With learned potential, on a structure that it relaxed and DFT didn't, we obtain for a (210)-oriented surface of AsPZr (Pnma, No. 62) a ΔE_ads of H* (MLFF energy, MLFF-optimised geometry) of -0.05 eV, an OH adsorption energy from relaxation with a machine-learned potential of -1.31 eV and a MLP-predicted E_ad of H minus that of OH on the MLP-relaxed structure of 1.26 eV.

Calculations on a (001)-oriented surface of Cu2MgSn2Zr (P-4m2, No. 115) with PET-MAD, on a structure that it relaxed and DFT didn't yield a ΔE_ads of H* (MLFF energy, MLFF-optimised geometry) of -0.85 eV.

With PET-MAD, on a structure that it relaxed and DFT didn't, we obtain for a (100)-oriented surface of P3W2 (C2/m, No. 12) a ΔE_ads of H* (MLFF energy, MLFF-optimised geometry) of -0.49 eV, a ΔE_ads of S* (MLFF energy, MLFF-optimised geometry) of -0.84 eV and an E_ads(H) − E_ads(S) (MLIP relaxation and energies) of 0.36 eV.

Calculations on the (201) surface of Nd2Cu2Cd (P4/mbm) with learned potential, on a structure that it relaxed and DFT didn't yield a ΔE_ads of H* (MLFF energy, MLFF-optimised geometry) of -0.71 eV, a CH3 adsorption energy from relaxation with a machine-learned potential of 0.14 eV and a MLP-predicted E_ad of H minus that of CH3 on the MLP-relaxed structure of -0.86 eV.

With PET-MAD, on a structure that it relaxed and DFT didn't, we obtain for a (001)-oriented surface of Ga4NiPa2Sb2 (I4/mmm, No. 139) a ΔE_ads of H* (MLFF energy, MLFF-optimised geometry) of 0.21 eV, a CO adsorption energy from relaxation with a machine-learned potential of -1.34 eV and a MLP-predicted E_ad of H minus that of CO on the MLP-relaxed structure of 1.55 eV.

With learned potential, on a structure that it relaxed and DFT didn't, we obtain for the (11-21) surface of MgPtIn (P-62m) a ΔE_ads of H* (MLFF energy, MLFF-optimised geometry) of -0.16 eV, a CH3 adsorption energy from relaxation with a machine-learned potential of 0.79 eV and a MLP-predicted E_ad of H minus that of CH3 on the MLP-relaxed structure of -0.94 eV.

With learned potential, on a structure that it relaxed and DFT didn't, we obtain for a (210)-oriented surface of Heusler AlMnNi2 a ΔE_ads of H* (MLFF energy, MLFF-optimised geometry) of -0.71 eV.